Computed values

1. triclinic MgCdZn4S2Se4 in No. 1: r²SCANh calculated energy band gap 2.63 eV
2. cubic NaCaP in No. 216: r²SCAN50 calculated energy band gap 4.70 eV